Computed values

When Dy3ScAlS7 (P63) (no spin) is calculated with r2SCAN+rVV10, the energy of formation is -2.11 eV/atom.

When the cubic MnCo (210) surface (Pm-3m) is calculated with DFT (r2SCAN), the work function is 4.04 eV.

When tetragonal RaTe$_3$ (P-42$_1$m) (temperature: 300) is calculated with r2SCAN+rVV10, the lattice thermal conductivity in its best direction at 300 K by the Boltzmann equation in r2SCAN is 0.89 W/(m K), the mean lattice thermal conductivity with one isotope of each element at 300 K by the Boltzmann equation in r2SCAN is 0.82 W/(m K), the share of the heat-carrying phonons' scattering that is by four-phonon collisions at 300 K by the Boltzmann equation in r2SCAN is 7.5 %, the free path beyond which half of the heat is carried at 300 K by the Boltzmann equation in r2SCAN is 12.7 nm, the lattice thermal conductivity along a at 300 K by the Boltzmann equation in r2SCAN is 0.78 W/(m K) and the lattice thermal conductivity along b at 300 K by the Boltzmann equation in r2SCAN is 0.78 W/(m K).

When trigonal Co$_2$AlSi$_2$ (P-3m1) is calculated with DFT (r2SCAN), the resistivity times mean free path is 14.2 10⁻¹⁶ Ω m², the resistivity times mean free path, along the best axis is 12.0 10⁻¹⁶ Ω m², the resistivity times mean free path, along the worst axis is 22.0 10⁻¹⁶ Ω m² and the spin polarisation of the current, negative for the minority spin is 0.00 %.

We ran r2SCAN+rVV10 on tetragonal Be$_5$PoTe$_4$ (I-4) and found that its volume is 22.9 Å³/atom.

When tetragonal BeIn$_6$As$_4$Se$_4$ (P-42m) is calculated with r2SCAN+rVV10, the density is 5.40 g/cm³, the energy above competing phases is 10 meV/atom and the cohesive energy is 3.39 eV/atom.

We ran r2SCAN+rVV10 on cubic Ga$_4$SbAs$_3$ (P-43m) and found that its energy of formation is -0.35 eV/atom.

We ran DFT (r2SCAN) on tetragonal CsN$_3$ and found that its volume is 21.8 Å³/atom.

When the orthorhombic AgCd$_3$ (001) surface (Pmmn) is calculated with DFT (r2SCAN), the work function is 4.02 eV.

We ran rev-vdW-DF2 on Zr2B2Bi (R-3m) and found that its energy of formation is -0.64 eV/atom.

When hexagonal Tc$_5$Si$_3$ (P6$_3$/mcm) is calculated with DFT (r2SCAN), the energy of formation is -0.41 eV/atom.

When rhombohedral CsAu$_3$ (R-3m) is calculated with r2SCAN+rVV10, the density is 9.91 g/cm³, the energy above competing phases is 24 meV/atom, the cohesive energy is 3.22 eV/atom and the states at Fermi level is 0.29 per eV per atom.

We ran DFT (r2SCAN) on trigonal AgScSe$_2$ (P3m1) and found that its energy of formation is -1.26 eV/atom.

We ran hybrid DFT (HSE06) on orthorhombic TlPbZrTaO$_6$ (Pmn2$_1$) and found that its volume is 13.9 Å³/atom.

When orthorhombic BaMn$_2$OTe$_2$ (Imm2) is calculated with harmonic phonons (r2SCAN+rVV10, with PBEsol+U's Born charges), the lowest optical phonon at Γ (negative if imaginary) by r2SCAN is 65 cm⁻¹, the highest phonon at Γ without the LO shift by r2SCAN is 590 cm⁻¹, the lowest phonon among the waves that double the cell (negative if imaginary) by r2SCAN is 39 cm⁻¹, the most imaginary phonon (negative, or 0 if there is none) by r2SCAN is 0 cm⁻¹, the top of the phonon spectrum by r2SCAN is 632 cm⁻¹ and the mean phonon frequency by r2SCAN is 166 cm⁻¹.

When rhombohedral WRe$_8$C (R3m) is calculated with DFT (r2SCAN), the computed band gap is 0.00 eV.